First-principles data

According to DFT (r2SCAN), the recoil ejection of O from the surface of m-ZrO2(-111) fluorinated to 18.0 F atoms/nm² (O atom held by 3 O-Zr bonds to the surface, 1.89 Å below the outermost atom, recoil direction 25° from the outward normal with random open azimuth, 1.33 nm² cell, 0 K) has a mean O–Zr anchoring bond length, pre-kick of 2.06 Å, a QTAIM charge of the kicked O atom prior to the kick of -1.26 e and an average Bader charge on the bonded Zr neighbours prior to recoil of 2.75 e.